Calculated properties

## HfC in Fm-3m, Co migration by the vacancy mechanism, on C's site, paired with a vacancy of C
RPBE on r2SCAN geometries results
remark: not checked against measurements; a lower path may be missing; activation energies built on it missed their lab check
migration barrier (in all three dimensions): 2.12 eV
top of the highest hop in which the guest moves (above the lowest guest-vacancy pair): 0.43 eV

## the aqueous reaction HF + SiF3(CH2F) → CH3F + SiF4, undissociated molecules at 1 mol/L in pure water, no explicit solvent
DLPNO-CCSD(T)/CBS//B3LYP-D4 plus ωB97M-V/SMD solvation results
remark: checked against only a few measurements; the continuum hydrates HF too weakly
Gibbs energy of reaction at 25 °C: -140.0 kJ/mol